First-principles data

[MoO2(C6H4O2)2]2− in water, distorted octahedral, singlet, ligand bound by 4 phenolic O; ligand, in any protonation state: catecholate | ωB97M-V/SMD//B3LYP-D4 with no outer waters | lowest Wiberg bond order from Mo to the ligand's phenolic O: 0.38 | highest Wiberg bond order from Mo to the ligand's phenolic O: 0.60 | Mo–O(oxo) WBI: 1.60